GGA-PBEsol gives Al1 As2 B3 N2 [Pm, monoclinic] an enthalpy of formation of -0.3 eV atom⁻¹.
HSE predicts that La1 Pd1 Sn2 [Cmcm, orthorhombic] has an enthalpy of formation of -0.9 eV atom⁻¹.
SevenNet-0 (machine-learned potential) predicts that As2 Mg2 O8 Pb1 [R$\bar{3}$, rhombohedral] has an enthalpy of formation of -1.8 eV atom⁻¹.
HSE predicts that Li3 S1 Se3 V1 [R3m, rhombohedral] has an enthalpy of formation of -1.1 eV atom⁻¹.
GGA-PBEsol predicts that FeNi6Sb [P4/mmm] has a total magnetic moment per atom of 0.6 Bohr magnetons per atom.
GGA-PBEsol gives Br1 Mg1 Sb1 Te2 [C2/m, monoclinic] a min. optical phonon freq. at Γ (imag. as negative) of 35.67 cm-1, an average high-frequency dielectric constant of 11.02 and a mean long-wavelength refractive index of 3.319.
r²SCAN gives Cs2InSb [P21/m] (+1% uniaxial strain along [010]) (remark: doubtful) an electron effective mass of 1.04 m_0.
r2SCAN+rVV10 gives Fe1 Mg4 Ni4 Ru3 Ta4 [P$\bar{4}$3m, cubic] an electronic DOS in a window of about ±0.4 eV centered on the Fermi energy of 0.629 states/eV per atom.
r²SCAN predicts that Ti3VMo4Pd4 [I4mm] has a lattice parameter along the a axis of 4.457 Å, a unit cell dimension c of 18.42 Å, a ρ$_{calc}$ of 9.115 g/cm3 and a mean nearest-neighbour (NN) spacing of 2.621 Å.
PET-OMat-S (machine-learned potential) predicts that Li2MgSiS2Te2 [C2] has a compression modulus of 34 GPa.
MACE-MPA-0 (machine-learned potential) gives Mn4 Mo1 Ti1 [F$\bar{4}$3m, cubic] (biaxial ε$_{∥}$ = +0.8%, (001) plane) a cell volume per atom of 13 Å³ per atom.
LDA gives Pt2 Se6 Sn1 [C2/m, monoclinic] a calculated minimum direct band gap of 0.961 eV.
PBEsol+DMFT predicts that Au1 Ni2 Zn1 [I4/mmm, tetragonal] (biaxially strained by -2.25% in the (001) plane, cell otherwise fixed) has a largest persistent d-electron local moment in the paramagnet of 0.166 Bohr magnetons, a largest instantaneous d-shell magnetic moment of 0.958 Bohr magnetons and a quasiparticle mass renormalization of 1.725.
optB86b-vdW predicts that Be1 Se2 [Pnnm, orthorhombic] (under 4 GPa) has a calculated bandgap of 0.0 eV.
GGA-PBEsol predicts that CuAl2-type FeGe$_{2}$ (uniaxial strain ∥ [001]: +0.75%) has a R(589 nm) of 49.39 %, a RI at 589 nm of 3.905, an imaginary refractive index (589 nm) of 2.608, a RI at 193 nm of 1.198 and an imaginary refractive index (193 nm) of 3.083.
GGA-PBEsol gives Cu1 Ni1 Pt2 Sc4 [R$\bar{3}$m, rhombohedral] an enthalpy of formation of -0.8 eV atom⁻¹.